Simulation summary

compound, symmetry, method, imaginary dielectric function ε_2 (interband only) at 0.5 eV, imaginary dielectric function ε_2 (interband only) at 0.75 eV, imaginary dielectric function ε_2 (interband only) at 1 eV, imaginary dielectric function ε_2 (interband only) at 1.25 eV, imaginary dielectric function ε_2 (interband only) at 1.5 eV, imaginary dielectric function ε_2 (interband only) at 2 eV
RhS4Sn, C2/m, r2SCAN+rVV10, 25, 15, 9.2, 4.2, 2.9, 1.6